Computed values

the gas-phase dissociative electron attachment e⁻ + PhOMe → C7H7O⁻ (SMILES [CH2]Oc1ccccc1) + H, parent molecule: anisole; r2SCAN-D4//ωB97X-D3(BJ) (remark: not checked against measurements); E_th (thermochemical, 0 K): 3.48 eV
gas-phase EI fragmentation pathway SiH3Br + e⁻ → SiH3 + Br⁺ + 2e⁻; r2SCAN-D4//ωB97X-D3(BJ) (remark: not checked against measurements); E_th (thermochemical, 0 K): 15.65 eV